Calculated properties

| crystal | symmetry | system | method | remark | result |
|---|---|---|---|---|---|
| reaction WCl5(g) → W(s) + 5/2 Cl2(g) | - | - | CCSD(T) with measured sublimation enthalpies | - | heat of reaction at 298 K (ΔH) 4.79 eV |
| a shorted capacitor of polar (Pca21) Hf0.5Zr0.5O2 (111) between Pt(111) electrodes | - | 6 cation planes thick, ordered alloy, fcc Pt strained to fit the film, abrupt single-domain model, polarization counted from cubic fluorite, with 1/2 O removed for each outermost cation at its top interface, polarized toward the top interface | TASK on r2SCAN+rVV10 geometries | not checked against measurements; an electrode reconstructed | electric field in the film perpendicular to the interfaces (positive in the polarisation direction) -2.0 MV/cm |
| fluorinated m-HfO2(-111) slab with 18.3 F atoms per nm² of surface | - | surface F atom (bonded to 2 Hf; 1.4 Å below the adsorbate-free surface's top heavy atom) beside intact adsorbed Sn(NMe2)4, surface coverage 0.76 nm⁻² | r2SCAN on r2SCAN+rVV10 geometries | the surface is metastable, as it has a lower form; a bond of the surface opens | Bader effective charge of fluorine in the ground state -0.72 e; QTAIM charge of F in the presence of the core hole, including the hole's charge 0.01 e |
| Fe at the Σ3 (111)[1-10] symmetric tilt grain boundary in fcc Cu | - | most stable site, one solute atom per 0.66 nm² | r²SCAN | - | nearest Cu neighbour distance from the Fe solute 2.53 Å; Bader charge of solute Fe 0.43 e; Hirshfeld magnetic moment on the Fe solute atom 2.95 μ_B; atomic volume of the Fe solute (Voronoi) 11.6 Å³ |
| theta-alumina | - | Si_Al center, charge 0, spin 1/2, on the Al site with 4 O at a mean 1.77 Å, about C1 symmetry, nucleus: O with 3 Al at 1.77 to 1.85 Å, 3.22 Å from the atom with the most spin | HSE | this charge is never the stable one | smallest-magnitude principal value of the ¹⁷O hyperfine tensor -41.6 MHz; principal component of A(¹⁷O) with the second-largest magnitude -41.8 MHz; principal component of A(¹⁷O) with the largest absolute value -53.4 MHz; core correction A_1c to the ¹⁷O Fermi-contact hyperfine coupling 2.15 MHz |
| initially clean SrO-ended tetragonal SrTiO3(001) slab in which 5.0 O nm⁻² have each been replaced by 2 F | - | 1.21 nm² surface cell | r2SCAN+rVV10 | a rebuilt layer, which a real surface needn't reach | mean Bader charge before modification of surface Sr bonded to 4 F of the added atoms 1.61 e; final-state mean Bader charge of surface strontium bonded to 4 added F 1.68 e; avg. Sr-O back bond length, surface before modification, intact bonds, surface Sr with 4 added F 2.644 Å; mean Sr–O back-bond length after modification, intact back bonds of surface Sr bonded to 4 added F 2.724 Å |
| reaction cyclo[C(CH3)(NCH3)N(CH3)Si]* → SiC(CH3)(NCH3)2* on Ni/Si-terminated NiSi(010) (axes b < a < c) | - | - | r2SCAN+rVV10//rev-vdW-DF2 | the same calculation in rev-vdW-DF2 missed its lab check; a bond is so stretched that an adsorbate may be little more than its pieces; the barrier may be far too high, as the path may not begin at the reactant's lowest pose | E_TS − E_IS, with the adsorbed reactant as initial state 0.63 eV |
| aluminum nitride (AlN) | - | Be_Al–Si_Al, charge +1, spin 1/2, about Cs symmetry, nucleus: Al with 4 N at 1.89 to 1.90 Å, 2.84 Å from the atom with the most spin | DD-PBE0 on HSE06 geometries | - | aluminum-27 nuclear quadrupole coupling eQV_zz/h 1.28 MHz; net unpaired spin inside the atomic Voronoi polyhedron -0.003 electrons |
| reaction Cu(hfac)(cod)* → Cu(cyclo[CCH2CH2CHCHCH2CH2CH])(hfac)* + H* on Al-terminated θ-CuAl2(001) precovered with 1.6 hfac per nm² | - | 1.83 nm² cell, cod: 1,5-cyclooctadiene, hfac: hexafluoroacetylacetonate | RPBE//rev-vdW-DF2 | the surface itself rearranges; the layer rearranges into a higher form than its reference, and a lower one may exist; an adsorbed state may be short-lived; it may split as it lands; the barrier may be far too high, as the path may not begin at the reactant's lowest pose; the reactant is unbound in this method, so this means little | E_TS − E_IS, with the adsorbed reactant as initial state 2.23 eV |
| oxygen vacancy near the interface between Al2O3 and As-terminated GaAs(001) | - | 4.0 Å into the amorphous Al2O3 from interface 1, the upper (001) face of GaAs terminated in arsenic, at a site bonded to 3 aluminum atoms | HSE | one site in one model; one charge is only metastable; not converged with the cell's size; this method missed its lab check; includes rebonding | ΔQ (+1/0) 9.1 amu^½ Å |
| tetragonal Al3Hf | I4/mmm | isolated 0.47 nm thick (112) slab, D0_22 structure, 2 atomic layers thick | RPBE on rescaled r2SCAN geometries | this method missed its lab check on elements' work functions | WF 4.02 eV |
| zinc-blende GaAs | F-43m | Be on Ga's site next to a vacancy of As, charge +1, spin 1/2, about Cs symmetry, nucleus: Ga with 3 As at 2.40 to 2.41 Å, 4.22 Å from the atom with the most spin, mean of 2 alike | HSE | this charge is never the stable one; the isotropic part lacks core polarization | ⁶⁹Ga isotropic hyperfine coupling 20.0 MHz; b(⁶⁹Ga) (axial hf term, A∥ = a + 2b) 14.0 MHz |